{"formula": "willemite-II Si3N4", "sg": "I-43d", "case": "-1.5% biaxial strain in the (001) plane, other dimensions held", "xc": "PW91", "calculated band gap [eV]": 4.11, "experimental value": "unstrained Si3N4 (amorphous): band gap = 5.0 eV (stoichiometric)"}